First-principles data

| formula | system | method | remark | result |
|---|---|---|---|---|
| loss of one H atom from adsorbed HCOOH to the Ir(211) surface, leaving COOH* and H* | - | rev-vdW-DF2 | the saddle is mainly another motion than the bond's breaking | stretched C-H bond length in the TS geometry (bond breaking) 1.16 Å; magnitude of the imaginary frequency at the transition state in the rigid-slab approximation 231 cm^-1; net atomic Bader charges summed over the adsorbate in the transition state -0.27 e; zero-point energy correction to the forward activation energy -0.07 eV |
| tetragonal (P42/nmc) ZrO2 with Lu on 18.8% of the cation sites and compensating vacancies on 4.69% of the O sites | stress-free, one quasi-random Zr26Lu6O61 cell | r²SCAN | the same calculation in r2SCAN+rVV10 missed its lab check; the polar phase is strongly distorted; the tetragonal cell has distorted in this method; nearer to cubic than to tetragonal | energy difference from the polar Pca2_1 phase, E − E(Pca2_1) -56.1 meV per formula unit |